Simulation summary

atomic Cl adsorbed on δ-Ni2Si(100) (indexed with b < a < c, Ni termination) pre-dosed to 11.5 H per nm², cell cross-section 1.05 nm^2; rev-vdW-DF2 (remark: the layer rearranges into a higher form than its reference, and a lower one may exist); shortest bond from adsorbate Cl to surface Ni: 2.33 Å